We ran HSE06-D3(BJ) on r2SCAN+rVV10 geometries on a bilayer of α-In2Se3-type In2S3 (fourfold side up) on α-In2Se3-type In2S3 (fourfold side down) sliding from AbBcA BaCcB to AbBcA CbAaC stacking (at +4% biaxial strain, sites lettered from the bottom, anions in capitals) (remark: not checked against measurements) and found that its electrostatic potential step change (top − bottom, in vacuum) is 78.6 mV and its out-of-plane 2D switchable polarisation (magnitude of ΔPz/2) is 0.348 pC/m. When a bilayer of GaSe-type Ga2SeTe (Te-Ga-Ga-Se from the bottom) on ZrSe2 sliding from AbC AbbA to AbC BccB stacking (sites lettered from the bottom, anions in capitals, strained to a common lattice) is calculated with optB86b-vdW (remark: not checked against measurements; rough, as the gap is nearly or fully closed), the electrostatic potential step change (top − bottom, in vacuum) is -11.3 mV and the out-of-plane 2D switchable polarisation (magnitude of ΔPz/2) is 0.050 pC/m. When a bilayer of WSiGeN4 (N-Si-N-W-N-Ge-N from the bottom) on WSiGeN4 (N-Ge-N-W-N-Si-N from the bottom) sliding from AbBcBbA BcCaCcB to AbBcBbA CaAbAaC stacking (sites lettered from the bottom, anions in capitals) is calculated with HSE06-D3(BJ) on r2SCAN+rVV10 geometries (remark: not checked against measurements), the electrostatic potential step change (top − bottom, in vacuum) is -304.6 mV and the out-of-plane 2D switchable polarisation (magnitude of ΔPz/2) is 1.349 pC/m.